Computed values

reaction AlH3(N(CH3)3)* → AlH2(N(CH3)3)* + H* on Al-terminated θ-CuAl2(001) precovered with 2.2 acac per nm², 1.83 nm² cell, acac: acetylacetonate
functional: harmonic transition-state theory on RPBE//rev-vdW-DF2
remark: the surface itself rearranges; the layer rearranges into a higher form than its reference, and a lower one may exist; the layer has a lower arrangement that the search missed; the barrier may be too high, as the path starts above the reactants' lowest state; may be too fast, as any rise to the separated fragments isn't counted; the reactant is unbound in this method, so this means little
log10 of the forward rate coefficient in s⁻¹ at 200 °C: 6.7
log10 of the forward rate coefficient in s⁻¹ at 300 °C: 7.8
log10 of the forward rate coefficient in s⁻¹ at 400 °C: 8.6

SiHMe3 adsorbed on bare β-Ga2O3(010), coverage 0.73 per nm², reacted: split into SiC3H9 (on O) and H (on Ga), 1 Si-H bond opened
functional: r²SCAN+rVV10
remark: not checked against measurements; the surface is metastable, as it has a lower form; other products may be lower
reactive adsorption energy from the gas (negative if exothermic): -3.05 eV

Al(N(CH3)2)2* on Al/Rh-terminated RhAl(110)
functional: rev-vdW-DF2
shortest interfacial Al–Rh bond, adsorbate Al to surface Rh: 2.47 angstrom
shortest Al(adsorbate)–Al(surface) bond length: 2.66 angstrom
shortest interfacial N–Al bond, adsorbate N to surface Al: 2.20 angstrom
length of the Al–N bond in the adsorbed state: 1.91 angstrom
longest C-N bond length in the adsorbate: 1.48 angstrom

4H-SiC (P63mc), Al on Si's site next to interstitial O, 4H polytype, charge 0, spin 1/2, on the quasi-cubic site of Si, about Cs symmetry, nucleus: Al with 1 O at 1.86 Å and 4 C at 1.93 to 2.36 Å, part of the defect, 2.36 Å from the atom with the most spin
functional: DD-PBE0 on HSE06 geometries
remark: the isotropic part lacks core polarization
²⁷Al Fermi contact coupling A_iso: -7.85 MHz
axial hyperfine coupling constant b of ²⁷Al with A∥ = a + 2b: 0.95 MHz